Computed values

ZnAgCl3 in #162 by r2SCAN meta-GGA => density 4.127 g/cm³, mean distance to the nearest neighbour 2.479 Å, lattice constant a 6.518 Å, lattice constant c 6.116 Å, mean distance from the Zn site to its 6 nearest neighbours 2.477 Å
RbMgInF4 in #107 by r2SCAN meta-GGA => density 4.315 g/cm³, mean distance to the nearest neighbour 2.212 Å, lattice constant a 3.999 Å, lattice constant c 14.47 Å, mean distance from the In site to its 9 nearest neighbours 2.853 Å
Ta2ZrCN2 in #156 by r2SCAN meta-GGA => density 12.08 g/cm³, mean distance to the nearest neighbour 2.212 Å, lattice constant a 3.174 Å, lattice constant c 7.769 Å, mean distance from the Ta site to its 6 nearest neighbours 2.212 Å
ZrCuGa2 in #129 by r2SCAN meta-GGA => density 7.390 g/cm³, mean distance to the nearest neighbour 2.675 Å, lattice constant a 3.934 Å, lattice constant c 8.544 Å, mean distance from the Ga site to its first shell of neighbours 2.781 Å